Simulation summary

Task: estimate the r2SCAN with half a core hole result for an O atom (of a hydroxyl; neighbours Zn at 2.06 Å (which has 4 O), In at 2.28 Å (5 O), In at 2.38 Å (5 O); H at 0.981 Å; 0.98 Å from the defect) at interstitial H (charge +1; as a hydroxyl; nearest metals Zn at 2.4 Å, In at 2.7 Å, In at 2.7 Å, Zn at 2.9 Å and Zn at 3.0 Å) in amorphous phase of In-Ga-Zn-O with 2:1:3 cation stoichiometry (broadened by 1 eV, energy scale aligned to the experimental peak of ZnO) (remark: not checked against measurements; a learned potential made the glass).
Answer: peak absorption cross section at the oxygen K edge (1st peak out of 2) 0.82 Mb and X-ray absorption cross-section σ at the 2nd of 2 O K-edge peaks 1.47 Mb

Task: estimate the r2SCAN with half a core hole result for an O atom (neighbours Ga at 1.81 Å (which has 4 O), Zn at 1.89 Å (4 O), Zn at 1.93 Å (4 O)) in low-density non-crystalline InGaZnO₄ (mass density 4.75 g/cm³) (defect-free, melt-quenched sample 8, broadened by 1 eV, energy scale aligned to the experimental peak of ZnO) (remark: not checked against measurements; a learned potential made the glass).
Answer: peak absorption cross section at the oxygen K edge (1st peak out of 2) 0.83 Mb and X-ray absorption cross-section σ at the 2nd of 2 O K-edge peaks 1.27 Mb

Task: estimate the r2SCAN with a full core hole result for an O atom (neighbours Zn at 1.96 Å (which has 4 O), Zn at 2.00 Å (5 O), In at 2.14 Å (4 O), In at 2.42 Å (6 O)) in indium zinc oxide (amorphous, 2 In per 1 Zn) (defect-free, melt-quenched sample 7, broadened by 1 eV, energy scale aligned to the experimental peak of ZnO) (remark: not checked against measurements; a learned potential made the glass).
Answer: peak absorption cross section at the oxygen K edge (1st peak out of 2) 0.95 Mb and X-ray absorption cross-section σ at the 2nd of 2 O K-edge peaks 0.60 Mb

Q: What does r2SCAN with half a core hole give for an O atom (neighbours Ga at 1.83 Å (which has 4 O), Ga at 1.85 Å (4 O), Zn at 1.97 Å (4 O); 3.06 Å from the defect) at an O vacancy (charge +2; the missing O was bonded to 3 Ga; nearest metals Ga at 2.7 Å, Ga at 2.7 Å, Ga at 3.3 Å, Zn at 3.3 Å and Ga at 3.3 Å) in amorphous Ga-Zn oxide (Ga:Zn = 2:1) (1 eV broadening, energy scale calibrated to ZnO's measured peak) (remark: not checked against measurements; a learned potential made the glass)?
A: The peak absorption cross section at the oxygen K edge (1st peak out of 3) is 1.24 Mb, the X-ray absorption cross-section σ at the 2nd of 3 O K-edge peaks is 0.51 Mb and the peak absorption cross section σ_peak at the oxygen K edge (3rd peak out of 3) is 0.49 Mb.

Task: estimate the r2SCAN with a full core hole result for an O atom (neighbours Ga at 1.88 Å (which has 4 O), Zn at 1.99 Å (4 O), Zn at 2.00 Å (4 O), Zn at 2.08 Å (5 O)) in gallium zinc oxide (amorphous, 1 Ga per 5 Zn) (defect-free, melt-quenched sample 5, broadened by 1 eV, energy scale aligned to the experimental peak of ZnO) (remark: not checked against measurements; a learned potential made the glass).
Answer: peak absorption cross section at the oxygen K edge (1st peak out of 3) 1.25 Mb, X-ray absorption cross-section σ at the 2nd of 3 O K-edge peaks 1.12 Mb and peak absorption cross section σ_peak at the oxygen K edge (3rd peak out of 3) 0.46 Mb

Q: What does LAK with a full core hole on r2SCAN geometries give for an O atom (neighbours Ga at 1.85 Å (which has 4 O), Zn at 1.92 Å (5 O), In at 2.39 Å (5 O), In at 2.43 Å (6 O)) in amorphous phase of In-Ga-Zn-O with 3:2:1 cation stoichiometry (defect-free, melt-quenched sample 8, broadened by 1 eV, energy scale aligned to the experimental peak of ZnO) (remark: not checked against measurements; a learned potential made the glass)?
A: The peak absorption cross section at the oxygen K edge (1st peak out of 3) is 0.82 Mb, the X-ray absorption cross-section σ at the 2nd of 3 O K-edge peaks is 0.79 Mb and the peak absorption cross section σ_peak at the oxygen K edge (3rd peak out of 3) is 0.77 Mb.

Task: estimate the r2SCAN with a full core hole result for an O atom (neighbours Ga at 1.84 Å (which has 4 O), Ga at 1.88 Å (5 O), Ga at 1.94 Å (4 O)) in gallium zinc oxide (amorphous, 5 Ga per 1 Zn) (defect-free, melt-quenched sample 1, broadened by 1 eV, energy scale aligned to the experimental peak of ZnO) (remark: not checked against measurements; a learned potential made the glass).
Answer: peak absorption cross section at the oxygen K edge (1st peak out of 3) 1.32 Mb, X-ray absorption cross-section σ at the 2nd of 3 O K-edge peaks 0.95 Mb and peak absorption cross section σ_peak at the oxygen K edge (3rd peak out of 3) 0.93 Mb

Q: What does r2SCAN with a full core hole give for the mean spectrum of 8 random O atoms in amorphous In-Zn oxide (In:Zn = 1:5) (defect-free, quenched sample 3, 1 eV broadening, energy scale calibrated to ZnO's measured peak) (remark: not checked against measurements; a learned potential made the glass)?
A: The peak absorption cross section at the oxygen K edge (1st peak out of 2) is 0.89 Mb and the X-ray absorption cross-section σ at the 2nd of 2 O K-edge peaks is 0.86 Mb.

Task: estimate the r2SCAN with a full core hole result for an O atom (neighbours Ga at 1.88 Å (which has 4 O), In at 2.06 Å (4 O), In at 2.23 Å (6 O); 1.68 Å from the defect) at an O vacancy (charge +2; the missing O was bonded to 1 In, 1 Ga and 1 Zn; nearest metals Ga at 1.9 Å, Zn at 2.0 Å, In at 2.6 Å, Ga at 3.3 Å and Ga at 3.3 Å) in amorphous phase of In-Ga-Zn-O with 2:1:2 cation stoichiometry (broadened by 1 eV, energy scale aligned to the experimental peak of ZnO) (remark: not checked against measurements; a learned potential made the glass; includes a lasting rearrangement of the glass).
Answer: peak absorption cross section at the oxygen K edge (1st peak out of 3) 1.04 Mb, X-ray absorption cross-section σ at the 2nd of 3 O K-edge peaks 0.73 Mb and peak absorption cross section σ_peak at the oxygen K edge (3rd peak out of 3) 0.62 Mb

Task: estimate the LAK with a full core hole on r2SCAN geometries result for an O atom (neighbours Ga at 1.85 Å (which has 4 O), Ga at 1.86 Å (4 O), In at 2.21 Å (4 O)) in amorphous In-Ga oxide (In:Ga = 2:1) (defect-free, quenched sample 1, 1 eV broadening, energy scale calibrated to ZnO's measured peak) (remark: not checked against measurements; a learned potential made the glass).
Answer: peak absorption cross section at the oxygen K edge (1st peak out of 3) 1.20 Mb, X-ray absorption cross-section σ at the 2nd of 3 O K-edge peaks 0.79 Mb and peak absorption cross section σ_peak at the oxygen K edge (3rd peak out of 3) 0.37 Mb

Q: What does r2SCAN with a full core hole give for an O atom (neighbours Ga at 1.91 Å (which has 4 O), Ga at 2.12 Å (4 O), In at 2.15 Å (5 O), In at 2.57 Å (6 O); 2.4 Å from the defect) at an O vacancy (charge 0; the missing O was bonded to 2 In and 2 Ga; nearest metals In at 1.9 Å, Ga at 1.9 Å, Ga at 2.4 Å, In at 2.4 Å and In at 3.6 Å) in amorphous phase of In-Ga-Zn-O with 2:3:1 cation stoichiometry (broadened by 1 eV, energy scale aligned to the experimental peak of ZnO) (remark: not checked against measurements; a learned potential made the glass)?
A: The peak absorption cross section at the oxygen K edge (1st peak out of 3) is 1.24 Mb, the X-ray absorption cross-section σ at the 2nd of 3 O K-edge peaks is 0.90 Mb and the peak absorption cross section σ_peak at the oxygen K edge (3rd peak out of 3) is 0.70 Mb.

Task: estimate the r2SCAN with half a core hole result for an O atom (neighbours Ga at 1.80 Å (which has 4 O), Ga at 1.85 Å (4 O), Ga at 1.93 Å (5 O)) in amorphous phase of In-Ga-Zn-O with 1:4:1 cation stoichiometry (defect-free, melt-quenched sample 7, broadened by 1 eV, energy scale aligned to the experimental peak of ZnO) (remark: not checked against measurements; a learned potential made the glass).
Answer: peak absorption cross section at the oxygen K edge (1st peak out of 3) 1.45 Mb, X-ray absorption cross-section σ at the 2nd of 3 O K-edge peaks 0.87 Mb and peak absorption cross section σ_peak at the oxygen K edge (3rd peak out of 3) 0.67 Mb

Task: estimate the r2SCAN with half a core hole result for an O atom (of a hydroxyl; neighbours Zn at 1.99 Å (which has 4 O), Zn at 2.01 Å (4 O), Zn at 2.03 Å (5 O); H at 0.985 Å; 0.99 Å from the defect) at interstitial H (charge +1; as a hydroxyl; nearest metals Zn at 2.4 Å, Zn at 2.4 Å, Zn at 2.4 Å, Ga at 2.6 Å and Zn at 2.8 Å) in gallium zinc oxide (amorphous, 1 Ga per 2 Zn) (broadened by 1 eV, energy scale aligned to the experimental peak of ZnO) (remark: not checked against measurements; a learned potential made the glass; includes a lasting rearrangement of the glass).
Answer: peak absorption cross section at the oxygen K edge (1st peak out of 2) 1.13 Mb and X-ray absorption cross-section σ at the 2nd of 2 O K-edge peaks 1.22 Mb

Q: What does r2SCAN with a full core hole give for an O atom (neighbours Ga at 1.84 Å (which has 4 O), Zn at 1.95 Å (4 O), Zn at 1.97 Å (5 O), Zn at 2.35 Å (5 O)) in amorphous phase of In-Ga-Zn-O with 1:3:6 cation stoichiometry (defect-free, melt-quenched sample 5, broadened by 1 eV, energy scale aligned to the experimental peak of ZnO) (remark: not checked against measurements; a learned potential made the glass)?
A: The peak absorption cross section at the oxygen K edge (1st peak out of 3) is 1.59 Mb, the X-ray absorption cross-section σ at the 2nd of 3 O K-edge peaks is 0.49 Mb and the peak absorption cross section σ_peak at the oxygen K edge (3rd peak out of 3) is 0.37 Mb.

Q: What does LAK with a full core hole on r2SCAN geometries give for an O atom (neighbours Zn at 1.96 Å (which has 5 O), Zn at 1.97 Å (4 O), In at 2.13 Å (6 O), In at 2.25 Å (6 O)) in indium zinc oxide (amorphous, 1 In per 2 Zn) (defect-free, melt-quenched sample 5, broadened by 1 eV, energy scale aligned to the experimental peak of ZnO) (remark: not checked against measurements; a learned potential made the glass)?
A: The peak absorption cross section at the oxygen K edge (1st peak out of 3) is 0.77 Mb, the X-ray absorption cross-section σ at the 2nd of 3 O K-edge peaks is 0.79 Mb and the peak absorption cross section σ_peak at the oxygen K edge (3rd peak out of 3) is 0.69 Mb.

Task: estimate the r2SCAN with a full core hole result for an O atom (neighbours In at 2.08 Å (which has 5 O), In at 2.20 Å (6 O), In at 2.22 Å (5 O), In at 2.34 Å (5 O); 2.47 Å from the defect) at an O vacancy (charge +2; the missing O was bonded to 3 In and 1 Zn; nearest metals In at 2.2 Å, In at 2.4 Å, Zn at 2.7 Å, In at 2.7 Å and Zn at 2.9 Å) in amorphous In-Ga-Zn oxide (In:Ga:Zn = 3:1:1) (1 eV broadening, energy scale calibrated to ZnO's measured peak) (remark: not checked against measurements; a learned potential made the glass).
Answer: peak absorption cross section at the oxygen K edge (1st peak out of 2) 1.17 Mb and X-ray absorption cross-section σ at the 2nd of 2 O K-edge peaks 0.60 Mb